{"compound": "HfSn4SSe9", "system": "two-dimensional structure", "method": "PBEsol", "remark": "doubtful", "electron affinity [eV]": 5.56}
{"compound": "orthorhombic Sn3ZnO4", "space_group": "Amm2", "system": "two-dimensional structure, layer count 1", "method": "HISS", "remark": "doubtful", "ionization potential [eV]": 5.69}
{"compound": "trigonal Ga6SbAs5", "space_group": "P31m", "system": "(10-10) slab, 6.1 Å thick", "method": "HSE06@PBE", "computed smallest direct gap [eV]": 1.742}
{"compound": "monoclinic Cu2HfSe2Te", "space_group": "C2/m", "system": "(110) slab, 3.8 Å thick", "method": "HSE06", "surface energy [J/m²]": 0.31}